DFT results

oxygen grain-boundary diffusion along the CSL Σ5 (210)[001] symmetric tilt boundary in face-centred cubic silver
functional: GGA-PBEsol
remark: the same calculation in r2SCAN missed its lab check
energy difference between substitutional O and the most stable state of O there: 0.07 eV
energy of the O interstitial relative to the lowest-energy O configuration there: 0.00 eV